DFT results

At the SevenNet-0 (machine-learned potential) level, the (001) face of Mo₃Ge₂Si₄ in I4/mmm (11.9 Å film) shows a surface energy of 1.23 J/m².